Simulation summary

Compound	Space group	System	Theory	Remark	Result
ordered K$_{1.5}$Na$_{0.5}$FeO$_{4}$	No. 164	Ru substituting for Fe, site fraction 1/6	DD-RSH-CAM	doubtful	calculated largest eigenvalue gap in the neighborhood of the Fermi level 3.736 eV
Mg$_{5}$YPt intermetallic	No. 63	Ca substituting for Mg (10-fold site), site fraction 1/30	DFT (PBEsol)	-	near-Fermi-level density of states (DOS, window half-width ≈ 0.4 eV) 0.496 states/eV per atom
copper phosphide CuP$_{4}$	No. 14	(010) facet, film thickness 4.8 Å	HISS	-	near-Fermi-level density of states (DOS, window half-width ≈ 0.2 eV) 0.302 states/eV per atom
hafnium zinc nitride Hf$_{3}$Zn$_{3}$N	No. 227	Ga substituting for Zn (12-fold site), site fraction 1/12	AM05	doubtful: it includes the strain energy of another functional's geometry	substitution energy E$_{sub}$ -0.40 eV